hafnium zirconate (HfZrO₄) [Pc, #7], pair made of a hydrogen interstitial and a substitutional scandium impurity at the hafnium site (Hᵢ–Sc_Hf), polar orthorhombic phase, Hf and Zr in alternate (001) planes, charge -2, atom: Sc with 7 O at 2.13 to 2.41 Å, part of the defect by HSE06 ΔSCF on r2SCAN geometries (remark: such values missed their lab check, which had only other elements) -> Sc 2p core-level binding energy shift relative to substitutional Sc on the Hf site in charge state -1 0.07 eV
cubic Sc2O3 [Ia-3], vacancy of O next to interstitial H, charge -1, atom: Sc with 1 H at 1.99 Å and 5 O at 2.08 to 2.26 Å, 2.0 Å from the defect by PBEsol ΔSCF on r2SCAN geometries (remark: such values missed their lab check, which had only other elements) -> Sc 2p binding energy shift with respect to the corresponding site in the pristine bulk -1.45 eV, Sc 2p core-level binding energy shift relative to the average over Sc sites in the perfect crystal -1.47 eV